crystal & space group & method & remark & result \\
\hline
Au2 Pd1 Zr1 & Pmmn, orthorhombic & DFT (r2SCAN) & - & E$_{f}$ -0.67 eV/atom \\
P63/mmc Hf(0001) on I-4 BAsO4(100) & - & r²SCAN+rVV10 & this method failed a lab check: work of separation & work per unit area to separate the interface into two free surfaces 4.84 J/m^2 \\